Computed values

C₃H₆Cl₆Si₃ [P-1], pressure: 1 GPa; r²SCAN+D3(BJ)-ATM; m_h* (harmonic average over directions): 2.676 mₑ